Calculated properties

r²SCAN predicts that the (1 2 1) surface plane of TiNi2Cu [Pmmn, no. 59] (non-spin-polarized) has a surface energy per unit area of 2.30 J m-2.
r²SCAN predicts that the (1 0 0) surface plane of zircon-type neodymium chromate(V) (remark: 4f levels left out) has an electron affinity at the semilocal level of 4.86 eV and a semilocal ionisation potential IP = E_vac − EV of 5.05 eV.
r²SCAN predicts that phenacite-type germanium nitride (non-spin-polarized) has a volume per atom of 12.3 Å^3/atom.
r²SCAN predicts that the (3 1 0) surface plane of SrMg3O4 [Pm-3m, no. 221] (remark: perhaps lowered by a distortion) has a surface energy per unit area of 0.34 J m-2.